DFT results

When ordered In0.5Ga0.5N (P-4m2) (temperature: 300) is calculated with scattering in proportion to the density of states in r2SCAN with spin-orbit coupling, the Seebeck coefficient α (no doping, 300 K, 1/τ ∝ DOS) is -259 μV K⁻¹.